First-principles data

MN12-SX gives InTeI (space group C2/m, monoclinic) a calculated largest eigenvalue gap in the neighborhood of the Fermi level of 1.546 eV and a calculated gap between the highest occupied and lowest unoccupied levels of 1.546 eV.
When PbSe (Fm-3m) is measured, the shear modulus is 25.9 GPa (clausthalite), the Young's modulus is 65.2 GPa (300 K, from measured sound speeds, ultrasonic pulse-echo), the C11 is 123.7 GPa (rock salt, 298 K), the C12 is 19.3 GPa (rock salt, 298 K), the C44 is 15.91 GPa (298 K) and the Poisson's ratio is 0.29 (300 K, from measured sound speeds, ultrasonic pulse-echo). DFT-HSE06 gives clausthalite (PbSe) a modulus of rigidity (Hill average) of 30.00 GPa, a VRH-averaged elastic modulus E of 75.23 GPa, a second-order elastic constant C11 of 126.4 GPa, a second-order elastic constant C12 of 13.18 GPa, a second-order elastic constant C44 of 19.04 GPa and a Poisson's ratio (Voigt–Reuss–Hill average) of 0.254.